Si-substituted wurtzite Al0.75Sc0.25N (cation-site fraction 6.25%) with compensating cation vacancies (cation-site fraction 2.08%), (0001) film, ε_xx = ε_yy = +1%, single SQS cell (Al32Sc12Si3N48)
functional: r2SCAN+rVV10
ρ: 3.317 g/cm3
effective polar optical phonon frequency in the plane normal to c: 606 1/cm
ω_eff,∥ of the polar phonons (∥ c): 494 1/cm

tetragonal (P42/nmc) Hf0.5Zr0.5O2 with N on 3.12% of the anion sites and compensating vacancies on 1.56% of the O sites, stress-free, one quasi-random Hf16Zr16O61N2 cell
functional: r2SCAN+rVV10
ρ: 8.304 g/cm3
effective frequency of the polar lattice vibrations: 200 1/cm